Computed values

When Al-site Ga (next to 7 Al and 5 Ti) in orthorhombic titanium monoaluminide (#47) (substitution level 1/12) is calculated with DFT (LDA), the N(E) within ~0.4 eV of E$_{F}$ is 0.980 states/eV per atom.